Calculated properties

With r2SCAN, we obtain for Ti2Fe2Zn (space group Immm, no. 71) an average Bader volume per Ti atom of 11.2 Å³, an average Bader volume per Fe atom of 16.8 Å³ and an average Bader volume per Zn atom of 15.3 Å³. Calculations on Li3CeBi2Se6 (space group C2/m) with r2SCAN yield an atomic volume of 24.8 Å^3/atom. With r2SCAN, we obtain for HfPd9Al2 (space group P4/mmm, no. 123) a formation energy from the elements of -0.71 eV atom⁻¹. Calculations on C10H18N8S2 (space group C2/c) with r²SCAN+rVV10 shifted to the HSE06 gap yield a 589 nm refractive index for polarization 8° off the c-axis of 1.65, a refractive index n along [010] at λ = 589 nm of 1.71 and a refractive index at 589 nm for light polarized almost perpendicular to the bc plane of 1.85.